First-principles data

Compound & Space group & Functional & Remark & Energy of mixing from Mg2HgZnTe4 and Mg2HgZnSe4 in the Pmm2 structure [meV/atom] \\
\hline
Mg$_2$HgZnTe$_3$Se & Pm, #6 & HSE06 & doubtful: it includes the strain energy of another functional's geometry & 10.03 \\
Mg$_2$HgZnTeSe$_3$ & Pmm2, #25 & HSE06 & doubtful: it includes the strain energy of another functional's geometry & 15.30 \\